DFT (r2SCAN) gives substitutional Mn on Si sites at the (113) twin boundary of C54-TiSi₂ (substituting on the most open Si site, one solute atom per 0.72 nm², with a the shortest axis and c the longest) (remark: not checked against measurements) a segregation energy from substitutional solution in the TiSi₂ bulk (negative when the solute is bound) of -1.47 eV.
DFT (PBEsol) gives the Si→Sb substitution at the coincident-site-lattice interface of C54 TiSi₂(001) and body-centered cubic Ta(110) (1 solute atom per 1.18 nm², 6:15 surface cell match, 10.7° rotation, Ta strained by 1.6% and 0.2%, a < b < c setting) (remark: not checked against measurements; an idealized interface, with no sites tried inside the Ta) a solute segregation energy to the energetically preferred site from a substitutional site in bulk TiSi₂ (negative if bound) of -0.64 eV.